Q: What does PBE give for Ga2In3P3As2 (space group Imm2)?
A: The formation energy per atom is -0.27 eV per atom.

Task: estimate the PBEsol result for Se5 Ta1 V1 (space group I4mm, #107) (at 3 GPa).
Answer: volume per atom 33.7 Å^3/atom